Ca2PtP (space group Amm2), (010) surface, 6.4 Å film / r2SCAN+SOC (remark: doubtful: it includes the strain energy of another functional's geometry) / surface energy 1.0 J/m2
Ge2Te3 (space group R-3m) / WC / density of states within about 0.2 eV of the Fermi level 0.528 states/eV per atom
TaIr3 (space group R-3m) / HSE12s / calculated band gap 0.0 eV
Ti3Pt5 (space group P4/mmm) / SevenNet-0 (machine-learned potential) / formation energy -0.9 eV/atom